Calculated properties

CoPd2HfSi4 in Pm, monoclinic
functional: PET-OMat-S (machine-learned potential)
remark: doubtful: it relaxed to a cell whose proportions differ from the given one's by over 8%
Hill shear modulus: 40.71 GPa
Young's modulus (Voigt–Reuss–Hill average): 111.1 GPa
ν_VRH: 0.364
polycrystalline longitudinal sound velocity: 4.934 km s⁻¹
S-wave velocity of the polycrystalline material: 2.279 km s⁻¹
Debye temperature (elastic): 310.6 K

In5PdY3 in P-62m, hexagonal, uniaxial strain ε = -1.5% along [1-100]
functional: PBEsol+DMFT
maximum PM-phase persistent d-shell moment: 0.012 μB
largest instantaneous d-shell moment m_inst: 0.736 μB
mass enhancement m*/m: 1.002

CH3SiNO in Pnma, orthorhombic, (001) plane strained biaxially by +2%
functional: HSE06+D3
calculated band-gap energy: 7.19 eV

Fe7Pd3 in C2/m, monoclinic, FM ordering
functional: LDA
remark: doubtful: it includes the strain energy of another functional's geometry
ΔE_f: 0.17 eV atom⁻¹

WTa2SiC4 in P3m1, trigonal
functional: PET-OMAD-S (machine-learned potential)
B_0: 225 GPa

silicon dioxide (SiO2) in Cc, monoclinic, (001) plane strained biaxially by -0.75%
functional: r2SCAN
remark: doubtful
hole effective mass (harmonic mean over directions): 2.440 m_e

Pt5Yb in P6/mmm, hexagonal, uniaxial strain ε = +2.4% along [0001]
functional: r2SCAN
a: 5.282 angstrom
cell parameter along the c axis: 4.497 angstrom
density: 17.55 g/cm³
average nearest-neighbor distance ⟨d_NN⟩: 2.734 angstrom
minimum distance from Pt to its nearest neighbors: 2.641 angstrom
maximum first-shell Pt–neighbour separation r_max: 2.717 angstrom

Al5Rh2Ti in Cm, monoclinic, uniaxial strain ε = +1.6% along [001]
functional: mBEEF
calculated band-gap energy: 0.00 eV

PtSCl2 in P-1, triclinic, (100) plane strained biaxially by -2.4%
functional: r2SCAN+rVV10
energy relative to the unstrained structure: 2.675 meV per atom
⟨σ_∥⟩ (tension positive): -0.716 GPa

barium ruthenate (BaRuO3) in P21/m, monoclinic
functional: rSCAN
calculated band-gap energy: 0.74 eV

TiCo6Ge6 in P6/mmm, -2.25% uniaxial strain along [0001]
functional: optB88-vdW
electronic DOS in a window of about ±0.4 eV centered on the Fermi energy: 0.726 states/eV per atom

SnBaCl4 in P4/mmm, tetragonal
functional: PET-MAD-S 1.6 (machine-learned potential)
B_0: 38 GPa